Computed values

With HSE06+D3(BJ), we obtain for Bi2Te3-type In₂Te₃ (P = 1 GPa) an average DOS within approximately ±0.2 eV of the Fermi level of 0.167 states/eV per atom.
With GGA-PBEsol, we obtain for YWP₃ (space group No. 63) a formation energy from the elements of -0.29 eV atom⁻¹.
Calculations on K₂CuC₂O₆ (space group No. 43) with r²SCAN yield a calculated Eg of 1.61 eV.
With MACE-MPA-0 (machine-learned potential), we obtain for Sc3PdNi2 (space group P4/mmm) a cell volume per atom of 16.7 Å^3/atom.